Computed values

* MgCu$_{3}$O$_{4}$ (Pm-3m): DFT-r2SCAN formation energy -1.2 eV per atom
* La$_{2}$AsSe (I4$_{1}$/amd), neutral Se monovacancy, 32-atom simulation cell: DFT-r2SCAN average outward displacement of the defect's nearest neighbors 0.015 Å, maximum displacement of a host atom from its unrelaxed position 0.022 Å
* W$_{2}$SeTe$_{3}$ (P-6m2), Fe incorporated on the W sublattice (site 1 of 3), 1/12 substitution: DFT-r2SCAN (remark: doubtful: the moment doesn't fit the electron count, so bands are partly filled on this k-mesh) net spin magnetisation per cell 2.124 Bohr magnetons, highest spin magnetic moment among all atomic sites 3.466 Bohr magnetons
* SrRuFeO6 (P312), (11-20) surface, 5.0 Å film: HLE17 highest spin magnetic moment among all atomic sites 3.165 Bohr magnetons
* Be$_{2}$Hf (Cmmm): OFR2 D(E) averaged from about 0.4 eV below to about 0.4 eV above E$_{F}$ 0.566 states/eV per atom
* Y$_{2}$PtPd$_{5}$ (Pbam), neutral Pt-on-Y antisite defect, 32-atom simulation cell: DFT-r2SCAN D(E) averaged from about 0.4 eV below to about 0.4 eV above E$_{F}$ 0.629 states/eV per atom
* InAu$_{2}$Sb (P4/mmm), (110) surface, 8.4 Å thick film: r2SCAN+SOC calculated E$_{gap}$ 0.0 eV
* MgCuP (P-62m), (10-10) surface, 16.3 Å thick film: DFT-r2SCAN D(E) averaged from about 0.2 eV below to about 0.2 eV above E$_{F}$ 0.066 states/eV per atom